With DFT-r2SCAN, we obtain for rhombohedral AlV3Nb2 (space group R-3m) a unit-cell parameter a of 4.909 Å, a c-axis length of 13.13 Å, a theoretical density of 6.647 g/cc, an avg. NN distance rNN of 2.624 Å and a V–neighbour distance averaged over the 6 closest atoms of 2.505 Å.

In the lab, Pd3Fe (Pm-3m) shows a = 3.84 Å (L1_2 (AuCu3 type)). Calculations on L12 Pd3Fe with DFT-PBEsol yield a unit-cell parameter a of 3.827 Å.